First-principles data

Task: estimate the r2SCAN result for a Zn atom (bonded to 4 O; 2.26 Å from the defect) at an O vacancy holding one H (charge -1; as H on metal; the missing O was bonded to 1 In, 1 Ga and 2 Zn; nearest metals Zn at 1.7 Å, Ga at 2.0 Å, Zn at 2.3 Å, In at 2.5 Å and Zn at 3.2 Å) in InGaZnO4 (amorphous, low density, 4.75 g/cm³) (remark: such values missed their lab check; a learned potential made the glass; it may ionize in a larger cell; metals trap two of the electrons, and in HSE06 such forms are almost never as stable as charge +1).
Answer: zinc-67 quadrupolar coupling C_Q 20.6 MHz and EFG tensor asymmetry 0.80